First-principles data

crystal & system & method & remark & result \\
\hline
rock-salt AlN doped with 66.7 at.% Sc (cation basis) & stress-free, one quasi-random Sc32Al16N48 cell & HSE06 on r2SCAN+rVV10 geometries & this method missed its lab check & calculated band-gap energy (counting any defect levels) 1.51 eV \\
amorphous In2O3 & 72 In atoms, defect-free, quenched sample 4 & r²SCAN & not checked against measurements; a learned potential made the glass & initial-state In 1s core-electron binding energy (CEBE) relative to the mean of all In atoms, averaged across the 30 with bonds to 5 O 0.11 eV; initial-state In 1s core-electron binding energy (CEBE) relative to the mean of all In atoms, averaged across the 40 with bonds to 6 O -0.08 eV \\
gas-phase reaction CoCp(CO)(PF3) → CoCp(CO) + PF3 & - & a collision-limit estimate on r2SCAN-D4//PBE0-D3(BJ) & not checked against measurements & upper bound on log10(k∞/s⁻¹) at 200 °C 0.9; upper bound on log10(k∞/s⁻¹) at 300 °C 4.2; upper bound on log10(k∞/s⁻¹) at 400 °C 6.5 \\
Si(001)-(2×1) surface terminated with hydrogen except at the reaction site & gain peak (mostly the symmetric Ge-H stretch of GeH3 bonded to Ge) in the infrared difference spectrum (after less before, reacting groups only, field normal to the surface, 20 cm-1 line width) of the step Ge2H6(g) → GeH3* + GeH3* (at the two atoms of one dimer (bare Ge and bare Ge)), 2.4 nm² cell & r2SCAN+rVV10 & the product may have lower forms & harmonic normal-mode frequency 2122 cm-1 \\
a-HfO2 slab with 6.7 surface OH per nm² & reaction O-H* + HfCl4 → O-HfCl3* + HCl at a full inhibitor layer of methanesulfonic acid (bound by MeSO3H + OH* → CH3SO3* + H2O; 4.2 per nm²), less one molecule per cell,, 1.19 nm² cell, gas at 10 Pa & transition-state theory on ωB97M-V//r2SCAN+rVV10 & not checked against measurements; one patch of a glass that a learned potential made; the reference layer relaxed to a lower form; with estimated vibrations & kB T² d ln k/dT for the reaction from the adsorbed state at 250 °C 0.78 eV; log10 of the forward rate constant from the adsorbed state (s⁻¹) at 250 °C 5.6; log10 of the reactive sticking probability at 250 °C 0.0 \\
gaseous AlMe(OH)2 & name: dihydroxo(methyl)aluminium & ωB97M-V//ωB97X-D3(BJ) & not checked against measurements & VIE 10.96 eV; AIE 9.75 eV \\
an isolated pair of neutral Ga and Sn atoms & lowest electronic state found, head-on collision, by centre-of-mass energy & scalar-relativistic MP2 & not checked against measurements & internuclear separation at closest approach for E = 1 eV 1.950 Å; internuclear separation at closest approach for E = 3 eV 1.827 Å; internuclear separation at closest approach for E = 10 eV 1.618 Å; internuclear separation at closest approach for E = 30 eV 1.378 Å; internuclear separation at closest approach for E = 100 eV 1.113 Å; internuclear separation at closest approach for E = 300 eV 0.886 Å \\
metal-insulator-metal stack of monoclinic (010) HfO2 with (001) TiN electrodes & Ti atom (bonded to 1 H at 1.71 Å and 6 N at 2.11 to 2.17 Å; bonded to the added H; 2.1 Å into the electrode from the electrode's outer plane) at interstitial H (3.1 Å into the electrode from the electrode's outer plane) in a stack & PBEsol ΔSCF on r2SCAN geometries & atoms' shifts narrowly missed their lab check; one small model of the interface; the stack has a lower, rebuilt form & Ti 2p CLS vs. the same atom with the defect absent -0.03 eV; Ti 2p chemical shift due to initial-state effects, relative to the same atom in the defect-free system -0.07 eV; screening part of the defect-induced Ti 2p core-level shift (same atom, with vs. without the defect) 0.04 eV \\
the gas-phase reaction [BMe2Et]2 → 2 BMe2Et & - & ωB97M(2)//PBE0-D3(BJ) & not checked against measurements; the dimer is a loose pair & dissociation enthalpy at 298 K 9.6 kJ mol⁻¹ \\
a parallel bilayer of MoSe2 midway between AbA BcB and AbA CaC stacking & at -1% biaxial strain, sites lettered from the bottom, anions in capitals & r2SCAN+rVV10 & not checked against measurements & relative energy with respect to AbA BcB stacking 14.29 meV per unit cell; interlayer spacing d (between the facing atomic planes) 3.381 Å \\
bare Mo(110) vs. AlN(0001) with every outermost Al atom capped, NH2:NH3 = 3:1 & initial uptake of MoO2Cl2 after the inhibitor ethanol (100 Pa; a full layer wherever it stays), precursor at 10 Pa & transition-state theory on r2SCAN+rVV10 (no better than guessing on published processes) & this method missed its lab check on sticking probabilities; first steps on ideal surfaces, not a film's selectivity; the limits are for a further step that takes 1 s or no time; this approach missed its lab check on selectivity; uptake on AlN is rough; uptake on Mo(110) is rough & log10 uptake-rate ratio, Mo(110) over AlN, at 250 °C (lower bound) 2.1; log10 uptake-rate ratio, Mo(110) over AlN, at 400 °C (lower bound) 2.9; log10 uptake-rate ratio, Mo(110) over AlN, at 550 °C (lower bound) 3.4; upper estimate of log10 of the uptake rate on Mo(110) relative to AlN at 250 °C 5.4; upper estimate of log10 of the uptake rate on Mo(110) relative to AlN at 400 °C 5.5; upper estimate of log10 of the uptake rate on Mo(110) relative to AlN at 550 °C 5.5 \\
a free-standing (100) film of 4 cation layers cut from polar orthorhombic (Pca21) Hf0.5Zr0.5O2 & polar axis c, Hf and Zr in alternate planes, bare & HSE06 on r2SCAN+rVV10 geometries & this method missed its lab check; it may have no barrier to the lower form; only metastable; the k-mesh can miss a band edge & ionisation potential from the bulk valence band maximum at the positively polarised face 8.53 eV; IP (bulk VBM, P⁻ surface) 8.57 eV \\
zinc-blende aluminium antimonide & Ta_Al & DD-RSH-CAM & a charge may not be stable; a further charge may be stable & lowest charge state that is stable -2 e \\
a-In–Ga–Zn–O with cation ratio In:Ga:Zn = 2:1:2 & Zn atom (bonded to 5 O; 3.66 Å from the defect) at an O vacancy holding two H (charge 0; as two H on metals; the missing O was bonded to 2 In, 1 Ga and 1 Zn; nearest metals Zn at 1.9 Å, In at 2.2 Å, Ga at 2.3 Å, In at 2.6 Å and Zn at 3.1 Å) & r²SCAN & not checked against measurements; a learned potential made the glass; includes a lasting rearrangement of the glass; with the core hole its sign may differ & initial-state Zn 1s core-level shift (CLS) from the mean Zn binding energy in the defect-free film -0.01 eV; Zn 1s binding energy shift without final-state effects, relative to the same atom in the absence of the defect 0.10 eV \\
AlH3 on Rh(111) & - & rev-vdW-DF2 & - & shortest Al–Rh bond length between adsorbate and surface 2.47 Å; shortest H–Rh bond length between adsorbate and surface 1.61 Å; longest Al-H bond length in the adsorbate 2.03 Å \\
adsorbate-free Ru (0001) facet & C atom (bonded to 2 H and 2 C; one of 2 alike) of intact adsorbed butanal, coverage 0.99 per nm² & r2SCAN on r2SCAN+rVV10 geometries & - & initial-state Bader charge of C (no core hole) 0.06 e; Bader charge of C with the core hole (hole charge included) -1.08 e; gain in QTAIM electron population of the adsorbate due to the core hole (exaggerates the charge transfer) 0.57; spread of initial-state C 1s binding-energy shifts over like sites (maximum minus minimum) 0.06 eV \\